binary-encounter-Bethe (BEB) theory on Hartree-Fock orbitals with an ωB97M-V threshold predicts that gaseous PtS (name: platinum monosulfide) (remark: not checked against measurements; Hartree-Fock's electronic state may differ from DFT's) has a peak electron-impact TICS of 9.95 Å² and an incident electron energy at maximum ionization cross section of 68 eV. binary-encounter-Bethe (BEB) theory on Hartree-Fock orbitals with an ωB97M-V threshold predicts that gaseous Pt(CO)2(SMe2) (name: dicarbonyl(dimethyl sulfide)platinum) (remark: not checked against measurements; Hartree-Fock's electronic state may differ from DFT's) has a peak electron-impact TICS of 20.3 Å² and an incident electron energy at maximum ionization cross section of 80 eV. binary-encounter-Bethe (BEB) theory on Hartree-Fock orbitals with an ωB97M-V threshold predicts that gaseous SnH2Br2 (name: dibromodihydridotin) (remark: not checked against measurements) has a peak electron-impact TICS of 12.5 Å² and an incident electron energy at maximum ionization cross section of 60 eV. binary-encounter-Bethe (BEB) theory on Hartree-Fock orbitals with an ωB97M-V threshold predicts that gaseous SiHClBr2 (name: dibromochlorosilane) (remark: not checked against measurements) has a peak electron-impact TICS of 13.5 Å² and an incident electron energy at maximum ionization cross section of 66 eV. binary-encounter-Bethe (BEB) theory on Hartree-Fock orbitals with an ωB97M-V threshold gives gaseous SiH2=NH (name: silanimine) a peak electron-impact TICS of 6.28 Å². binary-encounter-Bethe (BEB) theory on Hartree-Fock orbitals with an ωB97M-V threshold predicts that gaseous BiBr2 (name: bismuth dibromide) (remark: not checked against measurements) has a peak electron-impact TICS of 12.8 Å² and an incident electron energy at maximum ionization cross section of 57 eV. binary-encounter-Bethe (BEB) theory on Hartree-Fock orbitals with an ωB97M-V threshold predicts that gaseous CH3F (name: fluoromethane) has a peak electron-impact TICS of 3.94 Å². binary-encounter-Bethe (BEB) theory on Hartree-Fock orbitals with an ωB97M-V threshold predicts that gaseous AsF (name: arsenic monofluoride) (remark: not checked against measurements) has a peak electron-impact TICS of 4.58 Å² and an incident electron energy at maximum ionization cross section of 73 eV. binary-encounter-Bethe (BEB) theory on Hartree-Fock orbitals with an ωB97M-V threshold gives gaseous Ge(vinyl)2 (name: divinylgermanium) (remark: not checked against measurements) a peak electron-impact TICS of 13.6 Å² and an incident electron energy at maximum ionization cross section of 65 eV. binary-encounter-Bethe (BEB) theory on Hartree-Fock orbitals with an ωB97M-V threshold predicts that gaseous AgS (name: silver monosulfide) (remark: not checked against measurements; Hartree-Fock's electronic state may differ from DFT's) has a peak electron-impact TICS of 9.21 Å² and an incident electron energy at maximum ionization cross section of 66 eV. binary-encounter-Bethe (BEB) theory on Hartree-Fock orbitals with an ωB97M-V threshold gives gaseous MgI2 (name: magnesium diiodide) (remark: not checked against measurements) a peak electron-impact TICS of 13.7 Å² and an incident electron energy at maximum ionization cross section of 50 eV. binary-encounter-Bethe (BEB) theory on Hartree-Fock orbitals with an ωB97M-V threshold gives gaseous GeMe(OH)3 (name: trihydroxy(methyl)germane) (remark: not checked against measurements) a peak electron-impact TICS of 10.6 Å² and an incident electron energy at maximum ionization cross section of 88 eV.